Hg2OTe in Cm / SOGGA / heat of formation: -0.1 eV atom⁻¹